formula & space group & system & functional & remark & result \\
\hline
ordered Ta$_{0.5}$Nb$_{0.5}$P & Imm2, #44 & V$_{Ta}^{×}$ center, calculated in a cell of 36 atoms & SCAN & - & calculated occupied-unoccupied gap 0.000 eV \\
NiTe$_2$ & Pa$\bar{3}$, #205 & V$_{Ni}^{×}$ center, calculated in a cell of 24 atoms & LDA & - & calculated occupied-unoccupied gap 0.000 eV \\
Sn4Se5S3 & Cm & Sb substituting for S (site 1 of 3), 1 in 6 & PBEsol+D3(BJ) & - & calculated occupied-unoccupied gap 0.000 eV \\
In$_3$GaTe$_2$Se$_2$ & P3m1, #156 & V$_{Te}^{×}$ center (site 1 of 2), calculated in a cell of 32 atoms & PBE+D3(BJ) & - & calculated occupied-unoccupied gap 0.156 eV \\
Pb$_2$Sn$_2$S$_3$Se & P1, #1 & - & PBE & doubtful: the k-points may have missed a band edge, or a crossing of bands & calculated occupied-unoccupied gap 0.083 eV \\
chalcopyrite CuGaSe$_2$ & - & In$_{Ga}$ center, 1-in-8 replacement & PBEsol & - & calculated occupied-unoccupied gap 0.039 eV \\
In5As4Sb & Cm & Pb substituting for In (site 1 of 5), 10% Pb & PBEsol & - & calculated occupied-unoccupied gap 0.000 eV \\
ordered Sn$_{0.125}$Si$_{0.375}$Ge$_{0.5}$ & I2$_1$2$_1$2$_1$, #24 & V$_{Si}^{×}$ center (site 1 of 3), calculated in a cell of 32 atoms & PBEsol & - & calculated occupied-unoccupied gap 0.000 eV \\
LiHgP & R3m & neutral Hg vacancy, under +3% of biaxial strain in the (111) plane, 24-atom cell & PBEsol+D3(BJ) & - & calculated occupied-unoccupied gap 0.000 eV \\
In$_5$AlP$_4$As$_2$ & Cm, #8 & Pb$_{In}$ center (site 5 of 5), 1-in-15 replacement & PBEsol & - & calculated occupied-unoccupied gap 0.000 eV \\
CdHgZn$_3$S$_5$ & R3m, #160 & Ga$_{Zn}$ center (site 1 of 3), 16.7% Ga doping & PBEsol & - & calculated occupied-unoccupied gap 0.000 eV \\
ordered Cd$_{0.5}$Hg$_{0.5}$Te & R3m, #160 & Sb$_{Te}$ center (next to 3 Cd and 1 Hg), 1-in-14 replacement & HSE06 & doubtful: the step to a band edge, which was taken from another method's bands, may not hold here & calculated occupied-unoccupied gap 0.000 eV \\
Hf3Si3N8 & R3 & neutral N vacancy (next to 2 Si), 28-atom cell & HSE06@PBE & - & calculated occupied-unoccupied gap 0.934 eV; M$_{tot}$ per cell 1 μ_B; largest on-site spin moment 0.102 μ_B \\
β-GaSe & P6$_3$/mmc, #194 & C$_{Ga}$ center, 1-in-16 replacement & r2SCAN+D3(BJ) & doubtful: the moment doesn't fit the electron count, so bands are partly filled on this k-mesh & calculated occupied-unoccupied gap 0.000 eV \\
ReSTe & I$\bar{4}$m2, #119 & V$_{Te}^{×}$ center, calculated in a cell of 24 atoms & PBE0 & doubtful: the run may have ended in a false, metastable or unconverged electronic or spin state & calculated occupied-unoccupied gap 0.000 eV; M$_{tot}$ per cell 0.500 μ_B; largest on-site spin moment 0.399 μ_B \\
C$_3$Si & P$\bar{4}$m2, #115 & V$_{C}^{×}$ center (next to 2 C and 2 Si), 32-atom supercell at +1% (001) epitaxial strain & PBEsol & doubtful: the moment doesn't fit the electron count, so bands are partly filled on this k-mesh & calculated occupied-unoccupied gap 0.000 eV \\
In$_2$GaAlS$_6$ & R3, #146 & Mo$_{In}$ center (site 1 of 2), 1-in-6 replacement & PBE & doubtful & calculated occupied-unoccupied gap 0.111 eV \\
CaMg4O5 & R-3m & P substituting for O (site 2 of 3), 20% P & PBEsol & - & calculated occupied-unoccupied gap 0.000 eV \\
Ga$_5$AlSb$_6$ & P3m1, #156 & Te$_{Sb}$ center (site 6 of 6), 1-in-18 replacement & vdW-DF2 & - & calculated occupied-unoccupied gap 0.000 eV \\
zinc-blende InAs & - & Cu$_{i}^{×}$ center, calculated in a cell of 32 atoms & WC & - & calculated occupied-unoccupied gap 0.000 eV \\
SrCaTi$_2$O$_6$ & I$\bar{4}$2m, #121 & V$_{Ca}^{×}$ center, calculated in a cell of 40 atoms & PBE0+D3(BJ)-ATM & - & calculated occupied-unoccupied gap 0.000 eV; largest on-site spin moment 0.123 μ_B \\
CdHgSTe & P3m1, #156 & Cd$_{Te}^{×}$ center, 36-atom supercell, +0.8% in-plane biaxial strain, (0001)-oriented in the ordered crystal's frame & SCAN & - & calculated occupied-unoccupied gap 0.049 eV \\
InCuGa2O4 & P-6m2 & Cd substituting for Ga, 1 in 8 & PBEsol & - & calculated occupied-unoccupied gap 0.000 eV \\
GaGeTe & - & neutral Ga vacancy in a sheet, 24-atom cell & PBEsol & - & calculated occupied-unoccupied gap 0.000 eV \\